Computed values

* orthorhombic VNi3Te2Se2 (space group #35): DFT-r2SCAN cell volume per atom 21.6 Å^3/atom
* hexagonal GaCoU (space group #189): DFT-r2SCAN number of 4s electrons per gallium atom in filled states 1.0, occupied Ga 4s band center relative to the Fermi level -6.67 eV, number of 4p electrons per gallium atom in filled states 2.0, occupied Ga 4p band center relative to the Fermi level -2.80 eV
* tetragonal Pt12Ni3Fe (space group #123): DFT-r2SCAN Fe 3d projected DOS at the Fermi level (states/eV per Fe atom) 0.50, Ni 3d projected DOS at the Fermi level (states/eV per Ni atom) 2.02, Pt 5d projected DOS at the Fermi level (states/eV per Pt atom) 1.00
* orthorhombic ZnAuLa2 (space group #51): DFT-r2SCAN avg. Bader charge (La) 1.32 e, avg. Bader charge (Au) -1.57 e, avg. Bader charge (Zn) -1.07 e